Computed values

At the ωB97X-D3(BJ) level, the transition state of the gas-phase silylation Ni(CH2CHCH2)Cp + Si2H6 → Ni(SiH3)Cp + SiH3CH2CHCH2 (reaction path with spin multiplicity 3) shows a length of the Ni-C bond being cleaved of 2.11 Å, a Ni-C Mayer bond order (breaking bond) of 1.25, a Si–Si distance of the bond being broken of 2.85 Å, a Mayer bond index of the cleaving Si–Si bond of 0.29, a length of the developing nickel–silicon bond of 2.36 Å and a forming-bond Ni-Si Mayer BO of 0.65.